Calculated properties

Task: estimate the r2SCAN+rVV10 result for tetragonal (P42/nmc) HfO2 with N on 1.56% and H on 1.56% of the anion sites (stress-free, Hf32O62NH cell).
Answer: average Bader charge of Hf 2.73 e, average Bader charge of O -1.37 e, average Bader charge of N -1.76 e and average Bader charge of H -0.63 e

Task: estimate the r2SCAN+rVV10 result for the P21/c monoclinic phase of Hf0.5Zr0.5O2 with N dopants at 3.12% of anion sites and charge-neutralizing O vacancies at 1.56% of sites (clamped to the polar phase's (001) plane at -2% biaxial strain, in its own lowest orientation, one quasi-random Hf16Zr16O61N2 cell).
Answer: average Bader charge of Hf 2.69 e, average Bader charge of Zr 2.66 e, average Bader charge of O -1.35 e and average Bader charge of N -1.73 e